Simulation summary

| formula | system | method | remark | result |
|---|---|---|---|---|
| a-SiO<sub>2</sub> with an areal fluorine density of 4.1×10¹⁴ cm⁻² | ligand transfer F* + In(CH3)3 → CH3* + InF(CH3)2, which hands CH3 to a top Si atom (originally bonded to 3 O and 1 F), 1.45 nm² surface cell | r2SCAN+rVV10 | one patch of a glass that a learned potential made; the surface is metastable, as it has a lower form | d_C-Si (new bond, product) 1.83 Å |
| otherwise H-terminated Si(110) | reaction C2H2(g) → C2H2* (addition to dangling bonds; one C atom bonds to each site) at two top atoms that face each other across a trough (bare Si and bare Si), 1.25 nm² surface cell | r2SCAN+rVV10 | - | length of the shorter of the two newly formed C–Si bonds in the product 1.89 Å; R_C–Si (product, longer of two bonds formed) 1.89 Å |